First-principles data

## (-111) facet of monoclinic HfO2 hydroxylated to 2.3 terminal and 2.3 bridging OH sites per nm², band of the bend of OH bonded to two Hf (the 4th highest in wavenumber of 4 such; one mode per cell) at the reacting site after the step O-H* + SiH3(NSi2H6) → O-SiH3* + disilazane, supercell cross-section 1.3 nm²
r²SCAN+rVV10 results
remark: not checked against measurements; the product may have lower forms
infrared band strength per cell for out-of-plane polarisation: 30 km/mol

## orthorhombic antipolar ZrO2 (space group No. 61, Pbca) containing uncompensated oxygen vacancies on 1.56% of the O sublattice, Zr32O63 cell, energetically most favorable orientation of this phase when held to the polar phase's (001) plane at +2% equibiaxial strain
r2SCAN meta-GGA results
remark: not checked against measurements
total energy difference with respect to the Pca2_1 ferroelectric film: -12.8 meV per formula unit

## CH3CH2I* dissociation to CH3CHI* and H* on Ir(111) with 1.9 preadsorbed methylcyclopentadienyl groups per nm², cell cross-section 1.61 nm^2
RPBE//rev-vdW-DF2 results
remark: the barrier may be too high, as the path starts above the reactants' lowest state; the clean surface's cell may differ in width
ΔEa,app (covered − clean), with gas-phase reference states: 0.81 eV

## the first intermediate in the aqueous cleavage of the Zr-N bond of ZrF3-NH2 (a cluster model of the oxidised surface of a nitride of Zr) by HF2⁻, 3 further explicit waters, etchant at 1 mol/L, a path on which the metal first binds the new group; at this point: with the bond whole and a new group other than water on the metal
B3LYP-D4/C-PCM results
distance between the central Zr and the leaving N: 2.375 angstrom
new Zr–O bond length: 2.166 angstrom
angle between the newly formed bond and the leaving-group bond: 86 deg